Simulation summary

compound, space group, case, method, calculated electronic band gap [eV]
triclinic C4H5N3O2, P1, at 2 GPa, LDA, 2.0